Computed values

- ZnTe (zinc telluride), W_Zn: r2SCAN+rVV10 (remark: this charge state isn't settled) dNN(W–Te) at q = +1 2.66 Å, displacement of W from the lattice site in charge state +1 0.09 Å, dNN(W–Te) at q = 0 2.63 Å, displacement of W from the lattice site in charge state 0 0.03 Å